| formula | system | method | remark | adsorption energy before reaction (negative if bound) [eV] | reaction energy (from the separated reactants to the separated products) [eV] | reaction energy (from the separated reactants to the separated products, at the best site found) [eV] | reaction energy (from the separated reactants to the adsorbed products, before desorption) [eV] | desorption energy of the gaseous product [eV] |
|---|---|---|---|---|---|---|---|---|
| hydroxylated cubic bixbyite In2O3(111) with 3.4 bridging OH groups per nm² | reaction O-ZnMe* + H2O → O-Zn(OH)* + CH4 (co-reactant's ligand exchange; following O-H* + ZnMe2 → O-ZnMe* + CH4; the grafted Zn is bonded to one O and one OH of the surface), 1.78 nm² cell | ωB97M-V//r²SCAN+rVV10 | not checked against measurements | -1.04 | -0.40 | -0.62 | -0.71 | 0.30 |